Simulation summary

formula	space group	case	method	nearest-neighbor Re-P distance (charge state +2) [Å]	off-centre displacement of the Re atom at charge +2 [Å]	nearest-neighbor Re-P distance (charge state +1) [Å]	off-centre displacement of the Re atom at charge +1 [Å]	nearest-neighbor Re-P distance (charge state 0) [Å]	off-centre displacement of the Re atom at charge 0 [Å]
InAlP2	P-4m2	Re on In's site	HSE06	2.31	0.02	2.32	0.01	2.31	0.02